Simulation summary

1. Al2SSi [I-42d]: DFT (r2SCAN) E_form -0.44 eV atom⁻¹
2. InSnAs (indium tin arsenide) [Imm2]: r2SCAN+rVV10 E_form -0.18 eV atom⁻¹
3. SrPt2O6 (strontium platinum oxide) [P-31m]: DFT (r2SCAN) E_form -1.15 eV atom⁻¹
4. Ca2YSe3 [P-3m1]: DFT (r2SCAN) E_form -2.21 eV atom⁻¹
5. intermetallic ScAu15 [Im-3m]: DFT (r2SCAN) E_form -0.16 eV atom⁻¹
6. Al2S2Se2Zn [C2]: r2SCAN+rVV10 E_form -1.08 eV atom⁻¹
7. tetragonal scheelite BiO4V: DFT (r2SCAN) E_form -2.12 eV atom⁻¹
8. GeSe [Cmcm]: r2SCAN+rVV10 E_form -0.21 eV atom⁻¹; vs observed: GeSe (Pnma): formation enthalpy -50.3 kJ/mol (298.15 K, fluorine combustion calorimetry)
9. Mg2ZnO3 (magnesium zinc oxide) [Immm]: DFT (r2SCAN) E_form -2.50 eV atom⁻¹
10. O3SiSr [Pm-3m]: DFT (r2SCAN) E_form -2.99 eV atom⁻¹; vs observed: O3SiSr (C2/c): formation enthalpy -371.2 kcal/mol (single crystal, 298 K)
11. intermetallic MgHfCu4 [F-43m]: DFT (r2SCAN) E_form -0.15 eV atom⁻¹
12. BiMgO3 (bismuth magnesium oxide) [R3]: DFT (r2SCAN) E_form -1.78 eV atom⁻¹